Simulation summary

crystal & space group & functional & result \\
\hline
AsCoFe & Pnma & r2SCAN & mass per unit volume 8.27 g cm⁻³; decomposition energy (negative if stable) 198 meV/atom; E$_{coh}$ 4.12 eV atom⁻¹; density of states at the Fermi level 0.60 per eV per atom \\
F$_5$Fe$_3$O$_2$ & C222$_1$ & r2SCAN+U & calculated bandgap 2.90 eV \\